Simulation summary

Fe7Al (space group I4/mmm) ((001) biaxial strain, ε = +2.4%) was studied in PBEsol+DMFT, where its largest local d moment surviving at long times in the paramagnet equals 2.194 μ_B and its instantaneous d-shell moment (maximum over sites) equals 2.536 μ_B.
CaFeNiSi2 (space group I-4m2) ((001) biaxial strain, ε = -1%) was studied in PBEsol+DMFT, where its largest local d moment surviving at long times in the paramagnet equals 0.268 μ_B, its instantaneous d-shell moment (maximum over sites) equals 1.701 μ_B and its quasiparticle mass enhancement equals 1.273.
Within PBEsol+DMFT, VPtSe3Te (space group Cm) (biaxially strained by +3% in the (100) plane, cell otherwise fixed) is found to have a largest local d moment surviving at long times in the paramagnet of 1.310 μ_B and an instantaneous d-shell moment (maximum over sites) of 2.082 μ_B.
Within PBEsol+DMFT, SrCu3Sn4O12 (space group Im-3) is found to have a largest local d moment surviving at long times in the paramagnet of 0.860 μ_B and an instantaneous d-shell moment (maximum over sites) of 0.942 μ_B.
Mn3Pt2Fe3 (space group R-3m) (at p = 1.5 GPa) was studied in PBEsol+DMFT (remark: not the ground state), where its largest local d moment surviving at long times in the paramagnet equals 3.293 μ_B and its instantaneous d-shell moment (maximum over sites) equals 3.510 μ_B.
Within PBEsol+DMFT, LaMoAl4 (space group Pmma) (on the lattice of LaFeAl4) is found to have a largest local d moment surviving at long times in the paramagnet of 0.367 μ_B, an instantaneous d-shell moment (maximum over sites) of 1.746 μ_B and a quasiparticle mass enhancement of 1.223.
orthorhombic NiGe (shear strain of +3.6% between the [100] and [001] directions) was studied in PBEsol+DMFT, where its largest local d moment surviving at long times in the paramagnet equals 0.037 μ_B, its instantaneous d-shell moment (maximum over sites) equals 0.986 μ_B and its quasiparticle mass enhancement equals 1.157.
HfFeBC (space group P4/nmm) (+1.5% biaxial strain in the (001) plane) was studied in PBEsol+DMFT (remark: not the ground state), where its largest local d moment surviving at long times in the paramagnet equals 0.822 μ_B, its instantaneous d-shell moment (maximum over sites) equals 1.888 μ_B and its quasiparticle mass enhancement equals 2.066.
Within PBEsol+DMFT, MnTe (space group P42/mnm) (constrained to the ZnTe lattice) is found to have a largest local d moment surviving at long times in the paramagnet of 4.034 μ_B and an instantaneous d-shell moment (maximum over sites) of 4.116 μ_B.
PdNi2InSb (space group P3m1) ((0001) biaxial strain, ε = +2%) was studied in PBEsol+DMFT, where its largest local d moment surviving at long times in the paramagnet equals 0.101 μ_B, its instantaneous d-shell moment (maximum over sites) equals 0.990 μ_B and its quasiparticle mass enhancement equals 1.318.
Co2Al3 (space group P-3m1) ((11-20) biaxial strain, ε = +2%) was studied in PBEsol+DMFT, where its largest local d moment surviving at long times in the paramagnet equals 0.189 μ_B, its instantaneous d-shell moment (maximum over sites) equals 1.343 μ_B and its quasiparticle mass enhancement equals 1.361.
NbIrPb (space group F-43m) was studied in PBEsol+DMFT, where its largest local d moment surviving at long times in the paramagnet equals 0.000 μ_B and its instantaneous d-shell moment (maximum over sites) equals 1.711 μ_B.
Within PBEsol+DMFT, Co6BSnPb (space group F-43m) is found to have a largest local d moment surviving at long times in the paramagnet of 0.363 μ_B, an instantaneous d-shell moment (maximum over sites) of 1.447 μ_B and a quasiparticle mass enhancement of 1.713.
Within PBEsol+DMFT, MnIr2Sn (space group Fm-3m) (constrained to the MnIr2Ga lattice) is found to have a largest local d moment surviving at long times in the paramagnet of 3.709 μ_B and an instantaneous d-shell moment (maximum over sites) of 3.835 μ_B.
Within PBEsol+DMFT, TiMnTe4 (space group C2/m) ((100) biaxial strain, ε = +0.8%) is found to have a largest local d moment surviving at long times in the paramagnet of 3.428 μ_B and an instantaneous d-shell moment (maximum over sites) of 3.607 μ_B.
Within PBEsol+DMFT, MnCoPtAl (space group F-43m) ((110) biaxial strain, ε = -0.5%) is found to have a largest local d moment surviving at long times in the paramagnet of 3.622 μ_B and an instantaneous d-shell moment (maximum over sites) of 3.765 μ_B.
Within PBEsol+DMFT, Fe3Al4 (space group I4/mmm) is found to have a largest local d moment surviving at long times in the paramagnet of 1.331 μ_B, an instantaneous d-shell moment (maximum over sites) of 2.084 μ_B and a quasiparticle mass enhancement of 3.225.
ZrMo2CrN4 (space group P3m1) was studied in PBEsol+DMFT, where its largest local d moment surviving at long times in the paramagnet equals 2.439 μ_B and its instantaneous d-shell moment (maximum over sites) equals 2.788 μ_B.
Within PBEsol+DMFT, Ru5Pt4 (space group I4/mmm) (under uniaxial strain of +2% in the [110] direction) is found to have a largest local d moment surviving at long times in the paramagnet of 0.166 μ_B, an instantaneous d-shell moment (maximum over sites) of 1.600 μ_B and a quasiparticle mass enhancement of 1.175.
Within PBEsol+DMFT, Pd2CuIn (space group Fm-3m) is found to have a largest local d moment surviving at long times in the paramagnet of 0.004 μ_B, an instantaneous d-shell moment (maximum over sites) of 0.649 μ_B and a quasiparticle mass enhancement of 1.014.
Within PBEsol+DMFT, Cr3Fe3Ga2 (space group Pmmm) is found to have a largest local d moment surviving at long times in the paramagnet of 2.067 μ_B and an instantaneous d-shell moment (maximum over sites) of 2.448 μ_B.
MgRePd6 (space group I4mm) was studied in PBEsol+DMFT, where its largest local d moment surviving at long times in the paramagnet equals 0.022 μ_B, its instantaneous d-shell moment (maximum over sites) equals 0.779 μ_B and its quasiparticle mass enhancement equals 1.023.
MoWO5 (space group C2/c) was studied in PBEsol+DMFT, where its largest local d moment surviving at long times in the paramagnet equals 0.314 μ_B, its instantaneous d-shell moment (maximum over sites) equals 1.672 μ_B and its quasiparticle mass enhancement equals 1.203.
Within PBEsol+DMFT, TiNi3Al5 (space group Imm2) is found to have a largest local d moment surviving at long times in the paramagnet of 0.174 μ_B, an instantaneous d-shell moment (maximum over sites) of 1.620 μ_B and a quasiparticle mass enhancement of 1.113.